* Ga2AlInO6 (R3): DFT-PBE ΔEf -2.01 eV atom⁻¹
* TaAl (P4/mmm): SevenNet-l3i5 (machine-learned potential) ΔEf -0.28 eV atom⁻¹ [measured: TaAl (phase not stated): formation enthalpy -19.2 kcal/mol, or -0.416 eV/atom (298 K)]
* Cs6Cu2SO (P-3m1, no. 164): PBE+D3(BJ) ΔEf -0.34 eV atom⁻¹
* Cs2RbSn3Br9 (P-3m1, no. 164): rSCAN (remark: doubtful: it includes the strain energy of another functional's geometry) ΔEf -1.43 eV atom⁻¹
* rock salt silver(I) iodide: PET-MAD-S 1.6 (machine-learned potential) ΔEf -0.37 eV atom⁻¹ [measured: AgI (phase not stated): formation enthalpy -61.84 kJ/mol (298 K)]
* ZrNb2CN2 (Immm): DFT-PBEsol ΔEf -1.25 eV atom⁻¹
* CsRbPdCl6 (F-43m, no. 216): MACE-MPA-0 (machine-learned potential) ΔEf -1.32 eV atom⁻¹
* TlGaSeTe (P-3m1): PBE+D3(BJ) ΔEf -0.19 eV atom⁻¹
* ScIn3O6 (R3, no. 146): MACE-MPA-0 (machine-learned potential) ΔEf -2.19 eV atom⁻¹
* ordered Mg0.25Zn0.75S (P3m1, no. 156): DFT-PBEsol ΔEf -0.96 eV atom⁻¹
* WPBr (R3m, no. 160), 2D sheet, 1 layer: PBE+D3(BJ) ΔEf 0.02 eV atom⁻¹
* SnPt3S2Se6, 2D sheet: DFT (r2SCAN) ΔEf -0.44 eV atom⁻¹
* ordered Sb2Se0.5Te2.5 (C2/m, no. 12), 2D sheet, 1 layer: rev-vdW-DF2 ΔEf -0.09 eV atom⁻¹
* CrMnAlSb (P21, no. 4): r²SCAN+rVV10 (remark: doubtful: it includes the strain energy of another functional's geometry) ΔEf 0.08 eV atom⁻¹
* In2GaAlO6 (Cm, no. 8): SevenNet-0 (machine-learned potential) ΔEf -1.92 eV atom⁻¹
* Sn2PbO4 (P42/mbc): MACE-MPA-0 (machine-learned potential) ΔEf -1.28 eV atom⁻¹
* InAlSe2Te (Cm, no. 8), 2D sheet, 1 layer: PET-OMat-S (machine-learned potential) (remark: doubtful: it includes the strain energy of another functional's geometry) ΔEf -0.49 eV atom⁻¹
* La4HfTi3O14 (R-3m, no. 166): DFT-PBE (remark: doubtful: it includes the strain energy of another functional's geometry) ΔEf -3.32 eV atom⁻¹
* HfTiN (Cmmm): PET-OMat-S (machine-learned potential) ΔEf -1.33 eV atom⁻¹
* Pt2Pd2Se4TeS3, 2D sheet: DFT (r2SCAN) ΔEf -0.29 eV atom⁻¹
* V3Sb2 (R-3m, no. 166): DFT (r2SCAN) ΔEf -0.21 eV atom⁻¹
* arsenic(III) selenide (C2/m, no. 12): DFT (LDA) (remark: doubtful: it includes the strain energy of another functional's geometry) ΔEf -0.12 eV atom⁻¹ [measured: As2Se3 (phase not stated): formation enthalpy -24.5 kcal/mol (298 K)]
* ordered RhSi0.5Ge0.5 (Pmc21, no. 26): DFT-PBE (remark: doubtful: it includes the strain energy of another functional's geometry) ΔEf -0.59 eV atom⁻¹
* Sc2InGaAl4O12 (P1, no. 1): DFT-PBE (remark: doubtful: it includes the strain energy of another functional's geometry) ΔEf -2.77 eV atom⁻¹
* NbSnS4 (P2/m, no. 10): DFT (LDA) (remark: doubtful: it includes the strain energy of another functional's geometry) ΔEf -0.79 eV atom⁻¹
* Mg3CdPb2O8 (R-3m, no. 166): MACE-MPA-0 (machine-learned potential) ΔEf -1.82 eV atom⁻¹
* Ta4Nb2N3 (Cm, no. 8): DFT-PBE (remark: doubtful: it includes the strain energy of another functional's geometry) ΔEf -1.04 eV atom⁻¹
* MoAg (P21/m, no. 11): r²SCAN+SOC (remark: doubtful: it includes the strain energy of another functional's geometry) ΔEf 0.44 eV atom⁻¹
* Nb2CN (Amm2, no. 38): PET-MAD-S 1.6 (machine-learned potential) ΔEf -0.92 eV atom⁻¹
* hafnium(IV) nitride (I-43d, no. 220): DFT-PBEsol ΔEf -1.49 eV atom⁻¹
* thortveitite (Sc2Si2O7) (C2/m): DFT-PBEsol ΔEf -3.27 eV atom⁻¹
* ordered Hf0.25Zr0.75Mn2 (P3m1, no. 156): PET-OMat-S (machine-learned potential) ΔEf -0.26 eV atom⁻¹